Computed values

| Formula | System | Method | Remark | Quadrupole coupling C_Q of ⁶⁷Zn [MHz] |
|---|---|---|---|---|
| a-InGaZnO₄ | Zn atom (bonded to 4 O; 3.98 Å from the defect) at an O vacancy holding one H (charge +1; as H on metal; the missing O was bonded to 1 In, 1 Ga and 2 Zn; nearest metals Ga at 2.0 Å, Zn at 2.2 Å, Zn at 2.4 Å, In at 3.0 Å and Ga at 3.1 Å) | HSE06 on r²SCAN geometries | such values missed their lab check; a learned potential made the glass | 16.7 |